Task: estimate the DFT (r2SCAN) result for Co at the Σ7 (321) symmetric tilt boundary with a [-111] tilt axis in fcc copper (on Cu sites, solute coverage 4.18 atoms/nm²) (remark: the solute's site lies off the boundary plane).
Answer: closest Co-Cu approach 2.45 Å, QTAIM (Bader) atomic charge of the Co solute 0.21 e, expansion normal to the boundary relative to the clean boundary 0.00 Å and magnetic moment of the Co solute 1.84 μ_B